Simulation summary

Compound & Symmetry & System & Method & Remark & Result \\
\hline
beta-Si$_{3}$N$_{4}$ & P6$_{3}$/m, hexagonal & Ti dopant on a Si site, minimum-energy configuration at every charge state & r2SCAN & not checked against measurements & (-1/0) CTL above the VBM 3.20 eV; pressure coefficient of the energy separation from the VBM up to the (0/-1) level 16 meV/GPa; d(E$_{C}$ − E$_{T}$)/dp, 0/-1 level -1 meV/GPa \\
Hf$_{0.5}$Zr$_{0.5}$O$_{2}$ in the monoclinic P21/c phase with cation-site fractions of 12.5% Y and 6.25% Ce and a compensating O-site vacancy fraction of 3.12% & - & no applied stress, one SQS realization with cell contents Hf$_{13}$Zr$_{13}$Y$_{4}$Ce$_{2}$O$_{62}$ & r2SCAN+rVV10 & the monoclinic phase is strongly distorted & Z*(Y), mean 3.94 e; Z*(Hf), mean 5.13 e; Z*(Zr), mean 5.20 e; Z*(Ce), mean 5.21 e; Z*(O), mean -2.59 e \\
OH-terminated m-ZrO$_{2}$(-111) (4.5 bridging OH nm⁻²) & - & surface Zr atom (bonded to 7 O, and to O of the adsorbate; 1.2 Å below the adsorbate-free surface's top heavy atom) beside the adsorbed product of the step OH* + MeSO3H → O3SMe* + H2O, 0.75 nm⁻² coverage & r2SCAN+rVV10 & the product may have lower forms & length of the shortest zirconium–oxygen bond 2.14 Å; longest Zr-O bond distance 2.36 Å; r(Zr_surf–O_ads) 2.65 Å \\
amorphous mixed oxide of indium, gallium and zinc in the atomic proportions 1:3:6 & - & O atom (of a hydroxyl; neighbours Ga at 1.91 Å (which has 5 O), In at 2.23 Å (6 O), Zn at 2.24 Å (6 O); H at 0.994 Å; 0.99 Å from the defect) at interstitial H (charge +1; as a hydroxyl; nearest metals Ga at 2.3 Å, Zn at 2.5 Å, In at 2.6 Å, In at 2.9 Å and Ga at 2.9 Å) & LAK ΔSCF on r2SCAN geometries & a learned potential made the glass; without the cell's charged background, about 0.2 eV higher per unit of positive charge & O 1s XPS binding energy shift vs. the mean over O atoms in the defect-free film 1.21 eV \\
amorphous mixed oxide of indium, gallium and zinc in the atomic proportions 2:1:2 & - & melt-quench model no. 1, without defects & HSE06 ΔSCF on r2SCAN geometries & such values missed their lab check; a learned potential made the glass & change in the mean O 1s − In 3d binding energy difference relative to crystalline In$_{2}$O$_{3}$ 0.09 eV; Δ(ΔBE) vs. crystalline β-Ga$_{2}$O$_{3}$ (mean O 1s BE minus mean Ga 2p BE) -0.32 eV; change in the mean O 1s − Zn 2p binding energy difference relative to crystalline ZnO -0.42 eV \\
Mg-Zr co-doped wurtzite GaN with 8.33% Mg and 8.33% Zr on the cation sites & - & zero stress, single Ga$_{40}$Mg$_{4}$Zr$_{4}$N$_{48}$ SQS, monodomain state & r2SCAN+rVV10 & not checked against measurements & piezoelectric modulus e$_{33}$ 1.25 C/m²; piezoelectric modulus e$_{31}$ -0.50 C/m²; piezoelectric modulus e$_{15}$ -0.31 C/m²; effective e$_{31}$ of a clamped film -0.92 C/m² \\
a-HfO$_{2}$ slab with 6.7 surface OH per nm² & - & tetrakis(dimethylamido)hafnium adsorbed on a full inhibitor layer of methanesulfonic acid (bound by MeSO3H + OH* → CH3SO3* + H2O; 4.2 per nm²), supercell area of 1.19 nm² & r2SCAN+rVV10 & one patch of a glass that a learned potential made & d$_{min}$(Hf_molecule–O_inhibitor) 2.39 Å; h(Hf) of the precursor above the uppermost heavy atom of the unperturbed layer 2.4 Å; net charge of the adsorbed molecule by Bader charge analysis 0.00 e \\
hexagonal Os & P6$_{3}$/mmc, hexagonal & O$_{i}$ diffusion, highest-lying saddle-point configuration for oxygen migration in the [001] direction, 3-fold coordinated by osmium & r2SCAN & - & shortest O-Os interatomic distance 1.85 Å; separation of the oxygen atom from the closest ideal O-neighboring osmium lattice site 1.58 Å; jump length of O 1.13 Å \\